[HSE06 hybrid DFT] monoclinic Ni3Zn2O8 (C2/m): E_f = -0.96 eV atom⁻¹
[r2SCAN meta-GGA] orthorhombic TaGaYBaN3 (Cmcm): E_f = -1.33 eV atom⁻¹
[r2SCAN+rVV10] KSbTe2 (R-3m): E_f = -0.61 eV atom⁻¹
[r2SCAN meta-GGA] rhombohedral IrScSr3O6 (R-3c): E_f = -2.80 eV atom⁻¹
[r2SCAN meta-GGA] LiPt5Cu3 (Pmmm): E_f = -0.23 eV atom⁻¹
[r2SCAN+rVV10] rhombohedral Zr2PTe2 (R-3m): E_f = -1.29 eV atom⁻¹
[r2SCAN meta-GGA] tetragonal Ru3Ta2Ca (P4/mmm): E_f = -0.34 eV atom⁻¹
[r2SCAN+U] Ni37MnO38 (R-3): E_f = -1.25 eV atom⁻¹
[r2SCAN meta-GGA] La2CoAlO6 (P21/c), no spin: E_f = -3.08 eV atom⁻¹
[r2SCAN meta-GGA] orthorhombic W4Nb5CsSi18N36 (Amm2): E_f = -1.15 eV atom⁻¹
[r2SCAN+rVV10] monoclinic Ag (C2/m): E_f = 0.05 eV atom⁻¹
[r2SCAN+rVV10] tetragonal Ag2BaO2 (I4_1/amd): E_f = -1.30 eV atom⁻¹
[r2SCAN+rVV10] triclinic MoIn31Se40S8 (P1): E_f = -0.62 eV atom⁻¹
[r2SCAN meta-GGA] PdAuRe2N4 (Pmma): E_f = -0.11 eV atom⁻¹
[r2SCAN meta-GGA] orthorhombic Al2Mo3B12 (Cmmm): E_f = -0.19 eV atom⁻¹
[r2SCAN meta-GGA] cubic In2Ni2O7 (Fd-3m): E_f = -1.36 eV atom⁻¹
[r2SCAN+rVV10] triclinic ZrTmKSe4 (P-1): E_f = -1.84 eV atom⁻¹
[HSE06 hybrid DFT] orthorhombic Ta2CdHgO7 (Imma): E_f = -2.17 eV atom⁻¹
[r2SCAN meta-GGA] orthorhombic Cd4Hg2Au2Pd3 (Cmmm): E_f = -0.27 eV atom⁻¹
[r2SCAN+U+rVV10] monoclinic MoTaHfO6 (P2_1/c): E_f = -3.08 eV atom⁻¹
[r2SCAN+rVV10] monoclinic NbBi4O7Cl3 (Pc): E_f = -1.80 eV atom⁻¹
[HSE06 hybrid DFT] monoclinic WCuNdKO6 (P2_1/m): E_f = -2.23 eV atom⁻¹
[r2SCAN meta-GGA] BOF (Pca21): E_f = -2.76 eV atom⁻¹ [measured: B3O3F3 (phase not stated): formation enthalpy = -2454 kJ/mol (298.15 K, solution calorimetry)]
[r2SCAN meta-GGA] rhombohedral Be3B13N15 (R3m): E_f = -1.18 eV atom⁻¹